Formula & System & Theory & Remark & Result \\
\hline
an O vacancy with added N near the interface of amorphous HfO2 on amorphous InGaZn4O7 & 0.6 Å into the amorphous InGaZn4O7 from interface 1 & DFT-r2SCAN & one site in one model; the glass itself may hold the carrier; the same calculation in HSE06 missed its lab check & transition level above valence band of amorphous InGaZn4O7 (+1/-1) 0.81 eV \\
defect complex of an oxygen vacancy and an added hydrogen atom near the a-Al$_2$O$_3$/a-InGaZn$_4$O$_7$ heterointerface & 6.4 Å into the amorphous InGaZn4O7 from interface 1 & DFT-r2SCAN & one site in one model; a metastable level in HSE06; the glass itself may hold the carrier; the passivant doesn't stay bonded at the defect; includes a wider rearrangement of the stack; the same calculation in HSE06 missed its lab check & transition level above valence band of amorphous InGaZn4O7 (+2/+1) 0.85 eV \\